Computed values

r2SCAN predicts that cubic NbAlPb2O6 [No. 225] has a G-modulus of 98 GPa and an E of 251 GPa.
r2SCAN predicts that hexagonal Li8GeO6 [No. 185] has a G-modulus of 57 GPa and an E of 138 GPa.